Computed values

Q: What does PBE0-D3(BJ) give for the gas-phase reaction Ba(Me-amd)2 → Ba(Me-amd) + Me-amd (Me-amd: N,N'-dimethylacetamidinato)?
A: The shortest Ba-N distance to the leaving group in the reactant geometry is 2.630 Å, the upper end of the range of Ba–N distances to the leaving ligand in the optimized reactant structure is 2.651 Å, the total bond order to the leaving ligand (Wiberg-Mayer analysis) is 0.31, the QTAIM charge of the leaving ligand in the reactant is -0.81 e and the vertical electronic dissociation energy (unrelaxed fragments) is 391 kJ mol⁻¹.